Calculated properties

With vdW-DF2, we obtain for Sc2Ba2O2Te3 in No. 12 an electron effective mass m* of 0.60 m0.
With DFT-LDA, we obtain for Cu4Y in No. 139 a D(E) averaged from about 0.4 eV below to about 0.4 eV above EF of 0.445 states/eV per atom.
With BEEF-vdW, we obtain for Al incorporated on the In sublattice (Al_In) in In2Mg5Sr in No. 71 (1/6 substitution) a substitution energy of 0.30 eV.
With WC, we obtain for a (110)-oriented surface of GaZn2Y3 in No. 123 (9.9 Å thick film) a calculated electronic band gap of 0.00 eV.
With r2SCAN meta-GGA, we obtain for P incorporated on the Se sublattice (P_Se) (site 1 of 3) in La8Ge3Se5 in No. 166 (1/10 substitution) a substitution energy of 0.98 eV.
Calculations on a (100)-oriented surface of CrBO4 in No. 82 (4.6 Å thick film) with r2SCAN meta-GGA yield a maximum atom-resolved spin moment of 1.110 Bohr magnetons.
Calculations on V2W2S5Se3 in No. 156 with rVV10 yield an a-axis lattice constant of 3.268 angstrom and a unit cell dimension c of 25.07 angstrom.
With rev-vdW-DF2, we obtain for HfTi2Se in Cmcm (remark: doubtful: it includes the strain energy of another functional's geometry) a formation energy of -0.67 eV atom⁻¹.
Calculations on the neutral N vacancy (V_N) in Sc8C3N in No. 166 (48-site supercell, all Δμ = 0 relative to the elemental phases) with DFT (PBEsol) yield a formation energy E_f of 4.38 eV.
Calculations on Te incorporated on the Ag sublattice (Te_Ag) in delafossite silver aluminium oxide in No. 166 (14.3% Te doping) with TASK yield a R at 589 nm of 13.31 %, a real refractive index (589 nm) of 2.136, an extinction coefficient κ (λ = 589 nm) of 0.145, a real refractive index (193 nm) of 1.290 and an extinction coefficient κ (λ = 193 nm) of 0.960.
With SG4, we obtain for Ga9Ag2Mg3 in No. 71 (remark: doubtful: it includes the strain energy of another functional's geometry) a formation energy of -0.12 eV atom⁻¹.
Calculations on a (10-10)-oriented surface of V3Ag2S6Te in No. 189 (14.1 Å thick film) with HSE06 hybrid DFT yield a calculated electronic band gap of 0.00 eV.
With DFT (PBEsol), we obtain for Li2K4AsSb in No. 38 an average volume per atom of 32.2 A^3/atom.
With rVV10, we obtain for a sheet of Sn2PtSe6 in P-31m (2 layers) a cleaving energy of 0.39 J m-2.
With HSE06 hybrid DFT, we obtain for Sn incorporated on the Al sublattice (Sn_Al) in Al2Sr3Si2 in No. 12 (1/10 substitution) a D(E) averaged from about 0.4 eV below to about 0.4 eV above EF of 0.260 states/eV per atom.
With HSE06+D3(BJ), we obtain for As substituting for S in Sb2SSe2 in R3m (1 in 7) a substitution energy of 1.04 eV.
Calculations on B substituting for N in Zr2ZnN in P63/mmc (5.56% B) with r2SCAN meta-GGA yield an a-axis lattice constant of 3.285 angstrom, a unit cell dimension c of 14.03 angstrom, an average of the 6 shortest interatomic distances from the doping site of 2.324 angstrom and a change in average atomic volume of 0.582 %.
Calculations on WYB4 in No. 55 with HSE06 hybrid DFT (remark: doubtful: it includes the strain energy of another functional's geometry) yield a formation energy of -0.65 eV atom⁻¹.
With r²SCAN+rVV10, we obtain for Pb incorporated on the Al sublattice (Pb_Al) in LuAlO3 (lutetium orthoaluminate) in No. 74 (1/8 substitution) a calculated largest spacing between adjacent energy levels near the Fermi level of 2.170 eV and a calculated energy gap between occupied and unoccupied states of 0.346 eV.
With PBEsol+DMFT, we obtain for the (110) surface of Cs2NaCrF6 in Fm-3m (6.1 Å film) a largest screened d-shell local moment in the paramagnetic phase of 2.925 Bohr magnetons and a maximum instantaneous local moment of a d shell of 3.007 Bohr magnetons.
Calculations on Pb incorporated on the Sb sublattice (Pb_Sb) in tetradymite-type Sb2SeTe2 (1/14 substitution) with r²SCAN+rVV10 yield a substitution energy of -0.36 eV.
Calculations on Hg2ZnMgSeTe3 in No. 25 with DFT (PBEsol) (remark: doubtful: the gap is so narrow that the bands may be inverted) yield a hole effective mass (harmonic mean over directions) of 0.068 m0.
Calculations on AlCuZn2Ca2 in No. 63 with PET-MAD-S 1.6 (machine-learned potential) yield a formation energy of -0.29 eV atom⁻¹.
With r2SCAN meta-GGA, we obtain for a (110)-oriented surface of Al5Ti4 in No. 139 (6.1 Å thick film) a surface energy σ of 1.99 J m-2.
With DFT (PBEsol), we obtain for a (001)-oriented surface of CuNi in No. 12 (4.2 Å thick film) an average nearest-neighbor distance ⟨dNN⟩ of 2.413 angstrom, a height difference between the highest and lowest nuclei in the film of 3.058 angstrom and a shortest interatomic distance d_min of 2.408 angstrom.
With r2SCAN meta-GGA, we obtain for Cu2CaSrCl8 in No. 97 a R at 589 nm of 11.78 %, a real refractive index (589 nm) of 1.986, an extinction coefficient κ (λ = 589 nm) of 0.297, a real refractive index (193 nm) of 2.350 and an extinction coefficient κ (λ = 193 nm) of 0.226.
With HSE06 hybrid DFT, we obtain for a sheet of GeO in Pmn21 (4 layers) an electron affinity χ of 3.32 eV.
Calculations on Al2MgGeN4 in No. 121 with DFT (PBEsol) (remark: without LO-TO splitting) yield a top zone-centre optical mode of 715 1/cm.
Calculations on a (100)-oriented surface of Al7Mg2Ca3 in No. 12 (13.8 Å thick film) with r2SCAN meta-GGA (remark: doubtful: it includes the strain energy of another functional's geometry) yield a surface energy σ of 0.88 J m-2.
Calculations on a (001)-oriented surface of In3Pt2Y2 in No. 12 (20.3 Å thick film) with HSE06 hybrid DFT yield a D(E) averaged from about 0.2 eV below to about 0.2 eV above EF of 0.514 states/eV per atom.
With AM05, we obtain for a (001)-oriented surface of Ni2Co5 in No. 12 (16.2 Å thick film) a WF of 3.90 eV.
With DFT (PBEsol), we obtain for CsHO in No. 36 a G_Hill of 11.50 GPa, an aggregate Young's modulus Y (VRH) of 29.73 GPa, a Poisson's ratio (Hill) of 0.293, a polycrystalline longitudinal sound velocity of 2.878 km s⁻¹, a shear sound speed (polycrystalline) of 1.557 km s⁻¹ and an elastic Debye temperature θD of 199.3 K.